{"formula": "Mn-substituted SiGe (F-43m, Ge-site dopant fraction 6.25%, dopant concentration 1.5×10²¹ cm⁻³)", "case": "ordered alloy phase, periodic dopants in the neutral charge state, undoped r2SCAN lattice vectors, spin-orbit effects omitted", "xc": "r2SCAN", "remark": "not checked against measurements; its carriers are neither clearly free nor bound", "spin magnetic moment per dopant atom [Bohr magnetons]": 3, "on-site magnetic moment of manganese [Bohr magnetons]": 3.49, "magnetic moment on the nearest neighbors of Mn [Bohr magnetons]": -0.33}
{"formula": "amorphous phase of WO3", "case": "one He atom, one amorphous cell, at the diffusion path's bottleneck, nearest atom 3.44 Å from its center in the gas-free matrix, minimum penetrant–matrix distance He–O 3.43 Å", "xc": "transition-state theory on r2SCAN+rVV10", "remark": "not checked against measurements; a learned potential made the glass; its cells are open ones, with large voids; may be far too high, as there is hardly a barrier; the top is approximate, as no saddle converged; uncertain by an order of magnitude or more; a real film may be far more permeable", "cell-specific log10 permeability (mol/(m s Pa), dilute gas, T = 25 °C)": -11.7, "cell-specific log10 permeability (mol/(m s Pa), dilute gas, T = 200 °C)": -11.7, "cell-specific log10 permeability (mol/(m s Pa), dilute gas, T = 400 °C)": -11.6}
{"formula": "Si(111) fully capped with H on top Si sites, 5.2 nm⁻² of which have been exchanged for Cl", "case": "one impact of a neutral 25 eV Ar atom, perpendicular incidence, path 1.16 Å from Cl lying 2.0 Å above the top and 1.16 Å from Si lying 0.1 Å below the top, slab temperature 0 K", "xc": "RPBE molecular dynamics", "remark": "not checked against measurements; one trajectory, not a mean", "count of broken slab bonds among the remaining atoms after relaxation": 1, "number of new bonds in the slab between the atoms that remain, after relaxing": 1}
{"formula": "A-type lanthana", "case": "Cr on the La site (Cr(La)), net magnetization 1 μB (q = +2), 2 μB (q = +1)", "xc": "r2SCAN", "remark": "such values missed their lab check", "photoluminescence linewidth at 0 K for recombination of a conduction-band electron with the defect in charge state +2 [eV]": 0.50}
{"formula": "amorphous In2O3", "case": "O atom (bonded to 4 In at 2.10 to 2.33 Å) (the higher in coupling of 2 such), defect-free, quenched sample 5", "xc": "LAK on r2SCAN geometries", "remark": "such values missed their lab check; a learned potential made the glass", "C_Q(¹⁷O) [MHz]": 1.76}
{"formula": "amorphous In-Ga-Zn oxide (In:Ga:Zn = 4:1:1)", "case": "O atom (bonded to 3 In and 1 Ga; 3.60 Å from the defect) at interstitial H (charge -1; as a hydroxyl; nearest metals Zn at 2.4 Å, In at 2.7 Å, In at 3.1 Å, Ga at 3.1 Å and Ga at 3.2 Å)", "xc": "HSE06 on r2SCAN geometries", "remark": "such values missed their lab check; a learned potential made the glass; it may ionize in a larger cell; metals trap two of the electrons, and in HSE06 such forms are almost never as stable as charge +1; includes a lasting rearrangement of the glass", "C_Q(¹⁷O) [MHz]": -2.75}
{"formula": "rutile germania", "case": "As-N pair (As(Ge)–N(O)), charge +1, spin 1/2, about Cs symmetry, nucleus: Ge with 5 O at 1.85 to 1.94 Å and 1 N at 1.93 Å, 1.93 Å from the atom with the most spin", "xc": "PBEsol on HSE06 geometries", "e²qQ/h of ⁷³Ge [MHz]": 31.3, "Voronoi atomic spin population ρ [electrons]": -0.005}
{"formula": "stibnite antimony sulfide", "sg": "Pnma", "case": "I on the S site (I(S)), 4c Wyckoff site, 3 Sb neighbors, mean distance 2.63 Å", "xc": "HSE06", "remark": "this method missed its lab check", "transition level ε(+1/−1) measured from the VBM [eV]": 1.40, "transition level ε(+1/−1) measured down from the CBM [eV]": 0.44}
{"formula": "cubic ordered Ga0.25Al0.75P", "sg": "P-43m", "case": "Fe on the Ga site (Fe(Ga)), ordered phase of the alloy", "xc": "r2SCAN with HSE06 band edges", "remark": "this method missed its lab check", "highest stable defect charge state [e]": 0.00, "lower end of the stable charge-state range [e]": -1}
{"formula": "H/Si0.5Ge0.5(100)-(2×1) with two H per dimer (one on each atom)", "case": "band of the antisymmetric Hf-N stretch of N bonded to two C and Hf (mixed with the rock of CH3 bonded to N; symmetric N-C stretch of CH3 bonded to N; 2 modes per cell) at the reacting site after the step Si-H* + Hf(NMe2)4 → Si-Hf(NMe2)3* + HNMe2, 1.2 nm² supercell", "xc": "PBEsol", "remark": "not checked against measurements; one random arrangement of the alloy; the product may have lower forms; rough, from few k-points", "absolute IR intensity A per cell (E ∥ surface, both directions summed) [km/mol]": 80}
{"formula": "ZnO(0001) (wurtzite, hydroxylated, 5.6 bridging OH/nm²)", "case": "C atom (in C2H5Zn; bonded to 2 H, C and Zn) of reacted ZnEt2 (split into C2H5Zn (on O) and C2H5 (on Zn)), adsorption density 0.92 nm⁻²", "xc": "r2SCAN on r2SCAN+rVV10 geometries", "remark": "the slab has an unscreened polarization field; other products may be lower", "Q_Bader of C (ground state) [e]": -0.28, "final-state partial charge on C from Bader analysis, including the charge of the core hole [e]": -1.12, "screening electrons gained by the adsorbate with the core hole (Bader count, which overstates charge transfer)": 0.22}
{"formula": "amorphous In-Ga-Zn oxide (In:Ga:Zn = 10:1:1)", "case": "O atom (bonded to 3 In and 1 Zn; 3.76 Å from the defect) at interstitial H (charge -1; as H on metal; nearest metals Zn at 1.9 Å, Ga at 2.0 Å, In at 2.1 Å, In at 3.1 Å and In at 3.1 Å)", "xc": "r2SCAN", "remark": "such values missed their lab check; a learned potential made the glass; usually not the lowest form at this charge", "C_Q(¹⁷O) [MHz]": -1.85, "EFG asymmetry parameter η": 0.85}